Computed values

According to r2SCAN, tetragonal CdBeGe2As4 (I-4) has a unit-cell edge length a of 5.660 angstrom, a unit-cell parameter c of 11.20 angstrom, a theoretical density of 5.240 g/cc and a mean nearest-neighbour distance of 2.373 angstrom.

At the r2SCAN level, tetragonal CuAuSrSi2 (I-4m2) shows a unit-cell edge length a of 4.283 angstrom, a unit-cell parameter c of 10.12 angstrom, a theoretical density of 7.232 g/cc and a mean nearest-neighbour distance of 2.622 angstrom.

According to HSE06, cubic CrBa2SbO6 (Fm-3m) (+0.75% biaxial strain in the (111) plane) has a unit-cell edge length a of 8.068 angstrom, a theoretical density of 6.886 g/cc, a mean nearest-neighbour distance of 2.170 angstrom, a minimum distance from Ba to its nearest neighbors of 2.842 angstrom, a first-shell Ba bond distance (max.) of 2.863 angstrom and an out-of-plane strain ε_⊥ for the (111) orientation of -0.384 %.

According to r2SCAN+D3(BJ), trigonal Sn3SeS5 (P3m1) (-0.75% biaxial strain in the (0001) plane) has a unit-cell edge length a of 3.659 angstrom, a unit-cell parameter c of 18.10 angstrom, a theoretical density of 4.710 g/cc, a mean nearest-neighbour distance of 2.580 angstrom, a minimum distance from Se to its nearest neighbors of 2.662 angstrom and a first-shell Se bond distance (max.) of 2.662 angstrom.

At the r2SCAN level, tetragonal Li6S2Se (I4/mmm) (-0.75% biaxial strain in the (001) plane) shows a unit-cell edge length a of 4.060 angstrom, a unit-cell parameter c of 17.45 angstrom, a theoretical density of 2.132 g/cc, a mean nearest-neighbour distance of 2.484 angstrom, a minimum distance from S to its nearest neighbors of 2.476 angstrom and a first-shell S bond distance (max.) of 2.479 angstrom.

According to r2SCAN, tetragonal Co2LaSiGe (I4mm) has a unit-cell edge length a of 3.980 angstrom, a unit-cell parameter c of 10.42 angstrom, a theoretical density of 7.192 g/cc and a mean nearest-neighbour distance of 2.456 angstrom.

At the HSE06 level, rhombohedral ScK3Cl6 (R-3) (+0.8% uniaxial strain along [0001]) shows a unit-cell edge length a of 7.712 angstrom, a unit-cell parameter c of 18.23 angstrom, a theoretical density of 1.988 g/cc, a mean nearest-neighbour distance of 2.693 angstrom, a minimum distance from Cl to its nearest neighbors of 2.500 angstrom and a first-shell Cl bond distance (max.) of 2.500 angstrom.

At the r2SCAN level, tetragonal WV (P4/nmm) shows a unit-cell edge length a of 3.082 angstrom, a unit-cell parameter c of 6.121 angstrom, a theoretical density of 13.41 g/cc and a mean nearest-neighbour distance of 2.645 angstrom.

At the r2SCAN level, PtB (C2/m) shows a unit-cell edge length a of 5.333 angstrom, a lattice parameter b of 3.082 angstrom, a unit-cell parameter c of 5.941 angstrom, a theoretical density of 14.68 g/cc, a mean nearest-neighbour distance of 2.076 angstrom and a mean interatomic distance between platinum and its 4 nearest neighbouring atoms of 2.127 angstrom. In the lab, PtB (hexagonal, P63/mmc) shows a density of 17.25 g/cm³ (theoretical density).

At the r2SCAN level, In5N4P (R3m) (at 10 GPa) shows a unit-cell edge length a of 3.543 angstrom, a unit-cell parameter c of 44.47 angstrom, a theoretical density of 6.811 g/cc, a mean nearest-neighbour distance of 2.151 angstrom, a minimum distance from P to its nearest neighbors of 2.403 angstrom and a first-shell P bond distance (max.) of 2.481 angstrom.

According to r2SCAN, triclinic BiAg2NaBr3Cl3 (P1) has a unit-cell edge length a of 7.004 angstrom, a lattice parameter b of 7.182 angstrom, a unit-cell parameter c of 7.569 angstrom, a theoretical density of 4.667 g/cc, a mean nearest-neighbour distance of 2.716 angstrom and a minimum distance from Ag to its nearest neighbors of 2.665 angstrom.

According to r2SCAN+D3(BJ), monoclinic SnZrTiS6 (Cm) has a unit-cell edge length a of 13.19 angstrom, a lattice parameter b of 3.582 angstrom, a unit-cell parameter c of 8.655 angstrom, a theoretical density of 3.793 g/cc, a mean nearest-neighbour distance of 2.472 angstrom and a lattice parameter β (conventional cell) of 105.4 °.